According to WC, Zn6S5Te (space group R3) has an orientationally averaged effective hole mass (harmonic average) of 0.446 m_e.
According to rev-vdW-DF2, GeS2 (germanium disulphide) (space group P21/c) has an orientationally averaged effective hole mass (harmonic average) of 0.704 m_e.
At the PBEsol level, BaCrO4 (barium chromate(VI)) (space group I41/a) (uniaxially strained by -1.5% along [100], zero transverse strain) (remark: doubtful) shows an orientationally averaged effective hole mass (harmonic average) of 2.192 m_e.
At the vdW-DF2 level, C10O10Mn2 (space group C2/c) (remark: doubtful) shows an orientationally averaged effective hole mass (harmonic average) of 9.107 m_e.